First-principles data

According to revPBE, a sheet of ZrTiSe4 (P2/m) (1 layer) (remark: doubtful) has a D(E) averaged from about 0.2 eV below to about 0.2 eV above E_F of 0.166 states/eV per atom.

At the DFT-LDA level, the (100) Cu2SrO3 surface (#65) (5.9 Å film) shows a D(E) averaged from about 0.2 eV below to about 0.2 eV above E_F of 0.720 states/eV per atom.

At the DFT (PBE) level, Ta2Si (#72) (under -1% of biaxial strain in the (100) plane) shows a D(E) averaged from about 0.4 eV below to about 0.4 eV above E_F of 0.572 states/eV per atom.

According to DFT (PBE), In2Al2Sb3N (#35) (remark: doubtful) has a D(E) averaged from about 0.4 eV below to about 0.4 eV above E_F of 0.268 states/eV per atom.